Calculated properties

At the PBEsol level, B at an interstitial site (B<sub>i</sub>) in W (in the lowest-lying minimum on its diffusion path) (remark: this method missed its lab check) shows a relaxation volume of 9.4 Å³. At the HSE06 level, a N-for-O substitution neighboring the O vacancy (NO–VO) in beta-Ga<sub>2</sub>O<sub>3</sub> [C2/m] (lowest formation energy configuration for each q) (remark: not checked against measurements) shows a relaxation volume (charge +2, Fermi level at the valence band top) of 7.0 Å³ and a relaxation volume (charge +2, Fermi level at the conduction band bottom) of 21.8 Å³. According to r2SCAN, S at an interstitial site (S<sub>i</sub>) in m-HfO<sub>2</sub> (in the lowest-lying minimum on its diffusion path) (remark: a rival form or path lies close; not checked against measurements) has a relaxation volume (charge +2, Fermi level at the valence band top) of 9.8 Å³ and a relaxation volume (charge +2, Fermi level at the conduction band bottom) of 11.6 Å³. According to HSE06, B at an interstitial site (B<sub>i</sub>) in zircon (ZrSiO<sub>4</sub>) (in the lowest-lying minimum on its diffusion path) (remark: not checked against measurements) has a relaxation volume (charge +3, Fermi level at the valence band top) of 5.2 Å³ and a relaxation volume (charge +3, Fermi level at the conduction band bottom) of 18.4 Å³.